Computed values

Q: What does r2SCAN+U give for K and U on each other's sites in perovskite KUO3 (charge: 0)?
A: The energy required to interchange two atoms on nearby lattice sites is 4.02 eV.